DFT results

Compound & System & Functional & Remark & Core-level Ru 3d5/2 binding energy (from the Fermi level, calibrated to one measured line) [eV] & Core-level Ru 3d5/2 binding-energy shift (relative to the substrate's own line) [eV] \\
\hline
clean (0001) surface of ruthenium & surface Ru atom (bonded to 9 Ru, and to Cl and Mo of the adsorbate; level with the adsorbate-free surface's top heavy atom; one of 2 alike) beside the adsorbed product of the step MoCl4* → MoCl3* + Cl* (earlier: MoCl5 dissociates at its bond to Cl), adsorbed at a surface density of 0.99 × 10¹⁴ per cm² & RPBE ΔSCF on r2SCAN+rVV10 geometries & its lab check passed, but had no case like this; the product may have lower forms & 279.62 & -0.38 \\